Computed values

BEEF-vdW gives InGa5Bi6 [P3m1, No. 156] ((0001)-plane biaxial strain: -3%) (remark: doubtful) a strain energy Es of 14.80 meV per atom.
r2SCAN-L gives Al2Ga2SbAs3 [Pmm2] (+0.75% biaxial strain in the (001) plane) a strain energy Es of 1.469 meV per atom and a mean in-plane normal stress in the tension-positive convention of 0.802 GPa.
MACE-MPA-0 (machine-learned potential) gives Na2LiRhCl6 [R3, No. 146] (uniaxial strain ∥ [0001]: -0.8%) a strain energy Es of 0.140 meV per atom and a stress along the uniaxial loading direction (positive for tension) of -0.224 GPa.
SevenNet-0 (machine-learned potential) gives Sc6SiGeC2 [Fm-3m, No. 225] ((001)-plane biaxial strain: +1.6%) a strain energy Es of 4.723 meV per atom and a mean in-plane normal stress in the tension-positive convention of 2.628 GPa.
GGA-PBEsol gives CaHgCl2 [R-3m] (+1.12% shear strain between [0001] and [11-20]) a strain energy Es of 0.017 meV per atom and a shearing stress (τ) of 0.015 GPa.
Tersoff (force field) gives GeSi7 [Cm] (-2.4% biaxial strain in the (001) plane) a strain energy Es of 12.76 meV per atom and a mean in-plane normal stress in the tension-positive convention of -4.265 GPa.
vdW-DF-C09 predicts that InGaZnO4 [R3m, No. 160] ((0001)-plane biaxial strain: -1%) has a strain energy Es of 1.877 meV per atom and a mean in-plane normal stress in the tension-positive convention of -2.630 GPa.
GGA-PBEsol predicts that In3Al2As3Sb2 [R3m, No. 160] ((10-10)-plane biaxial strain: +1.5%) has a strain energy Es of 3.645 meV per atom and a mean in-plane normal stress in the tension-positive convention of 1.421 GPa.
AM05 predicts that gamma-TeO2 (uniaxial strain ∥ [100]: -3.6%) has a strain energy Es of 3.655 meV per atom and a stress along the uniaxial loading direction (positive for tension) of -1.735 GPa.
HSE predicts that Zn3Al [C2/m] (+1% biaxial strain in the (010) plane) (remark: doubtful: the k-mesh, or the interpolation on it, may be too coarse) has a strain energy Es of 0.496 meV per atom and a mean in-plane normal stress in the tension-positive convention of 0.278 GPa.
GGA-PBEsol gives GeSe2 [I-42d, No. 122] ((110)-plane biaxial strain: +1.5%) a strain energy Es of 1.340 meV per atom and a mean in-plane normal stress in the tension-positive convention of 0.535 GPa.
GGA-PBEsol gives Pb2MgSSe2 [Imm2, No. 44] (uniaxial strain ∥ [100]: +1.5%) a strain energy Es of 1.229 meV per atom and a stress along the uniaxial loading direction (positive for tension) of 1.057 GPa.
WC predicts that Na2LaScSeS3 [Pm, No. 6] ((010)-plane biaxial strain: +1%) has a strain energy Es of 1.332 meV per atom and a mean in-plane normal stress in the tension-positive convention of 0.889 GPa.
rVV10 gives SnSeTe [P-3m1] (+3% biaxial strain in the (0001) plane, other dimensions held) a strain energy Es of 15.50 meV per atom and a mean in-plane normal stress in the tension-positive convention of 2.627 GPa.
r2SCAN+rVV10 gives Ge2SeTe [R3m, No. 160] (uniaxial strain ∥ [1-100]: +3%) a strain energy Es of 4.107 meV per atom and a stress along the uniaxial loading direction (positive for tension) of 1.610 GPa.
GGA-PBEsol predicts that MgCdSSe [Pmm2, No. 25] ((010)-plane biaxial strain: -0.8%) has a strain energy Es of 0.927 meV per atom and a mean in-plane normal stress in the tension-positive convention of -0.640 GPa.
r²SCAN predicts that ZrPd2O6 [P-31m, No. 162] (uniaxial strain ∥ [1-100]: +1%) has a strain energy Es of 0.771 meV per atom and a stress along the uniaxial loading direction (positive for tension) of 2.201 GPa.
OFR2 predicts that LaCu2InO4 [P-3m1, No. 164] ((0001)-plane biaxial strain: +1.5%) has a strain energy Es of 2.846 meV per atom and a mean in-plane normal stress in the tension-positive convention of 2.291 GPa.
Stillinger-Weber (force field) predicts that Hg3ZnSeTe3 [Pmm2, No. 25] ((001)-plane biaxial strain: +0.8%) has a strain energy Es of 0.715 meV per atom and a mean in-plane normal stress in the tension-positive convention of 0.461 GPa.
r2SCAN+D3(BJ)-ATM gives LuCuO2 [R-3m, No. 166] (+2% (10-10) biaxial strain, out-of-plane dimension fixed) a strain energy Es of 12.67 meV per atom and a mean in-plane normal stress in the tension-positive convention of 6.753 GPa.
SOGGA gives KRbIn2As2O [Cm, No. 8] (sheared by +1.5% between the [010] and [100] axes) a strain energy Es of 0.354 meV per atom and a shearing stress (τ) of 0.291 GPa.
r2SCAN-L predicts that Mg2Zn2S3Se [Pm] (+0.8% uniaxial strain along [010]) has a strain energy Es of 0.153 meV per atom and a stress along the uniaxial loading direction (positive for tension) of 0.511 GPa.
AM05 gives SnSi2 [I41/amd, No. 141] ((110)-plane biaxial strain: +1.6%) a strain energy Es of 4.531 meV per atom and a mean in-plane normal stress in the tension-positive convention of 1.847 GPa.
r²SCAN gives A15 Ta3Sn (uniaxial strain ∥ [111]: -0.5%) (remark: doubtful: the k-mesh, or the interpolation on it, may be too coarse) a strain energy Es of 0.011 meV per atom and a stress along the uniaxial loading direction (positive for tension) of 0.102 GPa.
PET-MAD-S 1.6 (machine-learned potential) predicts that AgCuCdSnSeS3 [P1, No. 1] ((010)-plane biaxial strain: +3%) has a strain energy Es of 8.237 meV per atom and a mean in-plane normal stress in the tension-positive convention of 1.896 GPa.
GFN1-xTB (tight binding) gives beta-W (uniaxial strain ∥ [110]: -0.5%) a strain energy Es of 0.156 meV per atom and a stress along the uniaxial loading direction (positive for tension) of -0.582 GPa.
GGA-PBEsol predicts that InGa3NP2As [Pmm2, No. 25] ((001)-plane biaxial strain: -3%) has a strain energy Es of 15.13 meV per atom and a mean in-plane normal stress in the tension-positive convention of -4.325 GPa.
r²SCAN predicts that CaMgSeS [Amm2] (-2.4% uniaxial strain along [010]) has a strain energy Es of 2.992 meV per atom and a stress along the uniaxial loading direction (positive for tension) of -1.697 GPa.
GGA-PBEsol gives PbTa2O6 [P4/mmm, No. 123] (+2.25% axial strain along [001] at fixed cross-section) a strain energy Es of 7.859 meV per atom and a stress along the uniaxial loading direction (positive for tension) of 7.708 GPa.
LDA predicts that Ca2AsPS6 [R3, No. 146] ((0001)-plane biaxial strain: -1%) has a strain energy Es of 1.423 meV per atom and a mean in-plane normal stress in the tension-positive convention of -1.048 GPa.
CHGNet 0.3.0 (machine-learned potential) predicts that ZnHgO2 [C2/c] (-1.5% biaxial strain in the (001) plane) has a strain energy Es of 2.088 meV per atom and a mean in-plane normal stress in the tension-positive convention of -1.534 GPa.
optB88-vdW predicts that RbAg2AuS2 [C2/m] (+0.8% biaxial strain in the (010) plane) (remark: doubtful: it relaxed to a cell whose proportions differ from the given one's by over 8%) has a strain energy Es of 0.239 meV per atom and a mean in-plane normal stress in the tension-positive convention of 0.185 GPa.